Calculated properties

formula  symmetry  case  method  remark  result
orthorhombic O4PbSr3  Amm2  +1.5% equibiaxial strain in (100)  PET-OMat-S (machine-learned potential)  -  mean atomic volume 18 Å^3/atom
KTlH2Br4  I422  -  MS1  -  E_form -0.8 eV per atom
monoclinic CdNaO2Tl  C2/m  -  MACE-MPA-0 (machine-learned potential)  doubtful: the cell is unstable against strain in DFT  B0 28 GPa
Pb2Sn2SeTe3  R3m  +1% biaxial strain in the (0001) plane, other dimensions held  rev-vdW-DF2  -  calculated smallest direct gap 0.310 eV
tetragonal Ag2RhSc  I4/mmm  -  DFT-r2SCAN  -  phonon resistivity ρph perpendicular to c at T = 300 K 15.13 uOhm cm; ρph(300 K) along c 9.397 uOhm cm; electron-phonon coupling parameter 0.208; electron mean free path at 300 K 14.64 nm
trigonal AgLaLi2P2  P-3m1  uniaxial strain ε = -1.5% along [0001]  DFT-r2SCAN  -  strain energy Es 1.554 meV/atom; uniaxial stress (tension positive) -1.826 GPa
orthorhombic AgSe3SrY  Cmcm  -  DFT-PBEsol  -  ΘD (elastic) 188.1 K
tetragonal Al3Co2Ni  P4/mmm  -  PBEsol+DMFT  -  long-time d-shell moment in the paramagnet (maximum over sites) 0.214 μB; largest instantaneous d-shell moment m_inst 1.322 μB; effective mass enhancement 1.404